DFT results

We ran r²SCAN on Zr4MnCu [P4/mcc] and found that its magnetic moment is 0.0 Bohr magnetons per atom.

When GaSbO4 [I41md] is calculated with r²SCAN, the formation energy is -1.8 eV/atom.

When a bilayer with hafnium trisulfide on top of WSeTe is calculated with r2SCAN+rVV10 (remark: unreliable, as it has next to no gap), the adhesion energy is 17.7 meV Å⁻², the interlayer separation is 3.66 Å and the interfacial dipole step ΔV is 0.0512 eV.

We ran HSE06+SOC on the Zn0.3125Cd0.6875Se/Zn0.25Cd0.4375Mg0.3125S0.375Se0.625 heterojunction, strained to CdS (001) and found that its conduction band offset (Zn0.25Cd0.4375Mg0.3125S0.375Se0.625 relative to Zn0.3125Cd0.6875Se) is 0.360 eV, its valence band offset (Zn0.3125Cd0.6875Se relative to Zn0.25Cd0.4375Mg0.3125S0.375Se0.625) is 0.462 eV, its calculated band gap of Zn0.3125Cd0.6875Se is 1.55 eV and its calculated band gap of Zn0.25Cd0.4375Mg0.3125S0.375Se0.625 is 2.37 eV.

When ZnSe/MgSe on Zn0.6875Cd0.3125Se(001) is calculated with HSE06+SOC, the conduction band offset (MgSe relative to ZnSe) is 0.469 eV, the valence band offset (ZnSe relative to MgSe) is 0.929 eV, the calculated band gap of ZnSe is 2.14 eV and the calculated band gap of MgSe is 3.54 eV.

When bcc chromium(111)/rhombohedral antimony telluride (0001) is calculated with r2SCAN+rVV10 (remark: this method failed a lab check: work of separation), the ideal work of separation is 1.96 J/m^2.

When rhombohedral cadmium chloride (0001)/rhombohedral bismuth telluride (0001) is calculated with r2SCAN+rVV10, the ideal work of separation is 0.180 J/m^2, the shortest nearest-neighbor distance across the interface is 3.67 Å and the interface dipole barrier is -0.0108 eV.

When ordered CdTe0.25S0.75 [R3m] is calculated with derived from HSE06 and from an estimate of the branch point (r2SCAN), the shifted BPE referenced to the top of the valence band is 0.543 eV.

When F-43m AlP(110) on R-3m Ba2NF(10-14) is calculated with r2SCAN+rVV10, the ideal work of separation is 1.01 J/m^2, the shortest nearest-neighbor distance across the interface is 1.85 Å and the interface dipole barrier is 2.45 eV.

We ran r2SCAN+rVV10 with HSE06 band edges on cubic germanium telluride (111) with a hexagonal CaAgAs(10-10) overlayer and found that its valence band offset (CaAgAs relative to GeTe) is 0.169 eV.

We ran r2SCAN+rVV10 on α-Ge3N4(10-10)/cubic strontium zirconate (110) and found that its ideal work of separation is 1.90 J/m^2, its shortest nearest-neighbor distance across the interface is 1.71 Å and its interface dipole barrier is -0.188 eV.

We ran r2SCAN+rVV10 with HSE06 band edges on C15 YRh2(111) deposited on hexagonal SrAgP(10-10) (remark: this method failed a lab check: a barrier's change between two metals on one substrate) and found that its φBn is 0.924 eV and its φBp is 0.0187 eV.